First-principles data

- monoclinic S6ScTa (Pm), 2D sheet, 1L nanosheet: rev-vdW-DF2 energy of cleavage 0.44 J m⁻²
- monoclinic Ge3S2Se2Sn (Pm), 2D sheet, 1L nanosheet: DFT-LDA (remark: doubtful) electron affinity (EA) 3.79 eV
- Cd2Zn3S4Se (R3m): GGA-PBEsol lowest zone-center optical phonon frequency (negative if imaginary) 33.53 1/cm
- monoclinic FeMoSi2(001) surface (P2_1), 4.7 Å thick: GGA-PBEsol average nearest-neighbor distance 2.395 Å, extent of the slab's atomic coordinates along the surface normal 3.275 Å, smallest interatomic separation 2.355 Å